First-principles data

| crystal | symmetry | case | functional | remark | result |
|---|---|---|---|---|---|
| cubic NiAl (nickel monoaluminide) | Pm-3m | self-supporting film (orientation (100), thickness 0.72 nm), 5 atomic planes, Al termination on each side, ordered O adsorption on the top surface at 6.1 atoms nm⁻² | r²SCAN | - | vertical distance of oxygen above the slab's uppermost atom 1.16 Å; smallest O adatom–Al nearest-neighbour separation 1.76 Å |
| cubic Cu (copper) | Fm-3m | self-supporting film (orientation (111), thickness 0.62 nm), 3 atomic planes, ordered array of 9 O adatoms per nm² on the upper surface | r²SCAN | magnetic here, unlike the bulk, perhaps spuriously | vertical distance of oxygen above the slab's uppermost atom 1.02 Å; smallest O adatom–Cu nearest-neighbour separation 1.85 Å |